Calculated properties

ordered GaP0.375As0.625 (R3m), neutral arsenic-site vacancy (V(As)) (site 1 of 5), 48-atom cell; r2SCAN+D3(BJ); calculated gap between filled and empty levels: 0.000 eV
Ag2CdHg3Al2S8 (C2); PET-OMat-S (machine-learned potential); shear modulus (Hill average): 12.52 GPa; Young's modulus (Hill average): 34.41 GPa; highest zone-centre vibration of the computed cell: 395.4 cm⁻¹; energy of mixing from AgCd2AlS4 and AgHg2AlS4 in the Ama2 structure: -1.486 meV/atom; Poisson's ratio (Hill average): 0.374; longitudinal speed of sound in a polycrystal: 3.432 km/s
LiNbO3-type zinc metastannate, hydrogen dopant on an oxygen site (H(O)), 1 in 24; DFT-r2SCAN; lattice constant a: 5.281 Å; lattice constant c: 14.09 Å; mean distance from the doped site to its 4 nearest neighbours: 2.251 Å; change in volume per atom: 1.262 %
Zr6IrTe2 (P31m), neutral zirconium-site vacancy (V(Zr)) (14-fold site), 27-atom cell; DFT-r2SCAN; largest shift of a host atom: 0.140 Å
CoPd3Ni3 (Imm2), (110)-oriented surface, 10.6 Å film; DFT-PBEsol; surface energy: 1.89 J/m2
Ca4IrO6 (R-3c), barium dopant on a calcium site (Ba(Ca)) (6-fold site), 1 in 16; DFT-PBEsol; net spin moment of the cell: 4 μB; largest spin moment on one atom: 0.439 μB
Au3Ag2Zn2 (C2/m); DFT-PBEsol; lowest optical phonon at the zone centre (negative if imaginary): 44.61 cm⁻¹
In3Se2S2 (C2/m), (001) surface, 13.3 Å film; r2SCAN+SOC; density of states within about 0.2 eV of the Fermi level: 0.195 states/eV per atom
YbRu2Ge2 (I4/mmm), (100)-oriented surface, 6.3 Å film; DFT-r2SCAN; work function: 4.28 eV
Ta8Cr (I4/mmm), (110)-oriented surface, 6.9 Å film; vdW-DF3-opt2 (remark: doubtful: it includes the strain energy of another functional's geometry); surface energy: 2.63 J/m2
Y8Al (I4/mmm); PET-OMat-S (machine-learned potential); volume: 30.2 Å³/atom
Co3Pt2Ni3 (P-4m2); optB88-vdW; density of states within about 0.4 eV of the Fermi level: 1.297 states/eV per atom; spin polarisation near the Fermi level: -55.75 %; largest spin moment on one atom: 1.767 μB